Calculated properties

compound  system  functional  remark  O 1s BE (vs. E$_{vac}$ of the adsorbate-free surface, one-point calibration to experiment) [eV]  XPS chemical shift of O 1s from the substrate component [eV]  O 1s CLS in the initial-state approximation, relative to the substrate peak [eV]  final-state contribution to the O 1s core-level shift relative to the substrate peak [eV]
hydroxylated monoclinic HfO2(-111), with 2.3 terminal OH and 2.3 bridging OH per nm²  O atom (in C6H14O3V; bonded to C and V, and to Hf of the surface; one of 2 alike) of the adsorbed product of the step O-H* + VO(OiPr)3 → O-VO(OiPr)2* + iPrOH, coverage 0.76 per nm²  r2SCAN ΔSCF on r2SCAN+rVV10 geometries  its lab check passed, but had no case like this; the product may have lower forms  536.69  1.48  1.19  0.29